At the r2SCAN level, BaCa₂WN₄ (barium calcium tungsten nitride) in Pmn2₁ shows an elastic constant C44 of 27.8 GPa, an elastic constant C55 of 41.4 GPa and an elastic constant C66 of 37.0 GPa. According to r2SCAN+rVV10, TlCu(SO₄)(OH) in P2₁/m has a convex hull distance ΔE_hull of 0.0 meV/atom, a cohesive energy of 4.16 eV atom⁻¹, a density ρ of 5.61 g/cc and a SOC-corrected formation energy of -1.232 eV atom⁻¹. According to HSE06+SOC, holes in Ba2SrSnO in Imma has a maximum S²σ/τ at 300 K of 5.3 ×10¹⁰ W/(m K² s), a maximum S²σ/τ at 600 K of 8.7 ×10¹⁰ W/(m K² s) and a maximum S²σ/τ at 900 K of 21 ×10¹⁰ W/(m K² s). At the HSE06+SOC level, holes in BaZr₂O₅ (barium zirconium oxide) in C2/m shows a maximum S²σ/τ at 300 K of 4.8 ×10¹⁰ W/(m K² s), a maximum S²σ/τ at 600 K of 7.3 ×10¹⁰ W/(m K² s) and a maximum S²σ/τ at 900 K of 10 ×10¹⁰ W/(m K² s). According to r2SCAN+U, Co₂GeO₄ in R3̄m has a Co RMS displacement per axis at 298 K of 0.068 angstrom, a Ge RMS displacement per axis at 298 K of 0.058 angstrom and an O RMS displacement per axis at 298 K of 0.072 angstrom. At the r2SCAN+U level, LiNbO3-type FeScO3 in R3c (at 300 K) shows a wavenumber below which modes carry 50% of the heat in a polycrystal with 100 nm grains of 122 cm-1 and a wavenumber below which modes carry 90% of the heat in a polycrystal with 100 nm grains of 272 cm-1. According to r2SCAN, Cu₂MgSiSe₄ in I4̄2m has a vibrational frequency with the highest IR intensity of 268 cm-1, an integrated IR intensity (strongest peak) of 614 km/mol, a ΣI_IR of 1814 km/mol and a max. polar LO freq. of 431 cm-1. At the r2SCAN level, Sc₂S₃ (scandium sulfide) in C2/m shows an electronic contribution to the dielectric constant of 7.14, an ionic contribution to the dielectric constant of 13.6, an optical refractive index of 2.67, an optical birefringence of 0.102, an electronic zero-frequency reflectivity R(0) of 0.207 and an optical polarizability of 17.1 Å³ per formula unit.